* wurtzite gallium mononitride, calcium-on-gallium substitution next to an indium-on-gallium substitution (Ca_Ga–In_Ga), charge 0, spin 1/2, about C1 symmetry, nucleus: In with 4 N at 2.07 to 2.12 Å, part of the defect, 4.89 Å from the atom with the most spin: DFT-HSE06 (remark: the isotropic part lacks core polarization) principal ¹¹⁵In hyperfine value (smallest in size) -1.29 MHz, principal ¹¹⁵In hyperfine value (middle in size) -1.56 MHz, principal ¹¹⁵In hyperfine value (largest in size) -1.75 MHz
* bixbyite diindium trioxide (Ia-3), zinc-on-indium substitution next to the fluorine interstitial (Zn_In–F_i), charge -1, spin 1/2, on the In site with 6 O at a mean 2.18 Å, about C1 symmetry, nucleus: In with 6 O at 2.13 to 2.27 Å, 2.27 Å from the atom with the most spin: DFT-HSE06 (remark: the isotropic part lacks core polarization) principal ¹¹⁵In hyperfine value (smallest in size) -68.1 MHz, principal ¹¹⁵In hyperfine value (middle in size) -68.9 MHz, principal ¹¹⁵In hyperfine value (largest in size) -75.7 MHz